Computed values

monoclinic HfO2 (No. 14), V_O–In_Hf pair, charge -2, spin 1/2, on the O site with 3 Hf at a mean 2.08 Å, about C1 symmetry; DD-PBE0 on HSE06 geometries; net spin on all the Hf atoms 0.61 electrons; net spin on all the In atoms 0.05 electrons; net spin on all the O atoms 0.34 electrons